Calculations on BaFeNiP₂ (space group F222) with PBEsol yield a unit cell dimension a of 5.334 angstrom, a b of 5.336 angstrom, a c-axis lattice parameter of 12.29 angstrom, a crystallographic density Dx of 5.961 g/cm3 and a mean nearest-neighbour distance of 2.426 angstrom. With SevenNet-0 (machine-learned potential), we obtain for Ga5N4P (space group I-4m2) (+1% biaxial strain in the (001) plane) an energy difference ΔE with respect to the unstrained lattice of 1.283 meV/atom and an average in-plane stress (tensile positive) of 1.519 GPa.